Calculated properties

PBE+D3(BJ) run on Zr2TiSSe5 (Cm, No. 8), 2D sheet, 1 layer finished: formation energy = -1.19 eV per atom